| Crystal | Symmetry | Case | Method | Remark | Result |
|---|---|---|---|---|---|
| ZrCoSi (001) | No. 62 | 10.6 Å film | DFT (PBEsol) | - | density of states within about 0.2 eV of the Fermi level 0.867 states/eV per atom |
| WC-type hafnium monosulfide (11-20) | - | 10.1 Å film | hybrid DFT (HSE06) | - | density of states within about 0.2 eV of the Fermi level 0.505 states/eV per atom |
| Ba4AsBr5 | Immm | (100) surface, 4.9 Å film | r2SCAN+rVV10 | - | ionization energy 3.81 eV |
| Zr2Zn3 | No. 127 | - | WC | - | density of states within about 0.4 eV of the Fermi level 0.519 states/eV per atom |
| NdY3S6 | No. 11 | - | MACE-MPA-0+D3(BJ) (machine-learned potential) | - | volume 23.1 Å³/atom |
| SrGa2Al (010) | No. 62 | 10.4 Å film | hybrid DFT (HSE06) | doubtful | density of states within about 0.2 eV of the Fermi level 0.325 states/eV per atom |
| InGaAl2P4 | No. 160 | Si replacing P (next to 3 Al and 1 Ga), 1 in 16 | DFT (r2SCAN) | - | lattice constant a 3.940 Å; lattice constant c 38.98 Å; mean distance from the doped site to its 4 nearest neighbours 2.426 Å; change in volume per atom 0.833 % |
| CaZnGa3 (100) | No. 107 | 8.3 Å film | OFR2 | doubtful: it includes the strain energy of another functional's geometry | surface energy 0.95 J/m2 |
| SrS3 | Aea2 | (010) surface, 12.1 Å film | HISS | - | calculated band gap 2.71 eV |
| Ag2SiTeSe2 | Imm2 | - | DFT (r2SCAN) | - | density 5.478 g/cm³; mean distance to the nearest neighbour 2.440 Å; mean distance from Te to its 4 nearest neighbours 2.712 Å; mean distance from Se to its 4 nearest neighbours 2.545 Å |
| SrCa8Pd6 | No. 148 | neutral native Sr interstitial, 30-atom cell, from the pure elements | BEEF-vdW | doubtful: it includes the strain energy of another functional's geometry | formation energy 0.67 eV |
| Mg5RhAg | P4/mmm | - | LAK | - | density of states within about 0.4 eV of the Fermi level 0.371 states/eV per atom |
| SbAsTe3 | No. 12 | S replacing Sb, 1 in 6 | r2SCAN+D3(BJ) | - | substitution energy 1.45 eV |
| A15 trichromium silicide | - | Y replacing Cr, 1 in 24 | PET-OMat-S (machine-learned potential) | - | substitution energy 3.65 eV |
| ScTaO4 | P2/m | sheet, 1 layer | DFT (r2SCAN) | doubtful: it includes the strain energy of another functional's geometry | formation energy -3.22 eV/atom |
| NiAs-type titanium(II) selenide (11-20) | No. 194 | 5.0 Å film | WC | - | work function 3.86 eV |